According to r²SCAN, a gallium-on-carbon substitution (GaC) in 3C-carborundum (space group F-43m) (charge +2, 3 unpaired electrons) has a Ga–Si distance to the 4 nearest Si neighbors of 2.24 Å and a force constant k of the Ga–Si stretch (4 nearest Si atoms) of 10.9 eV/Å².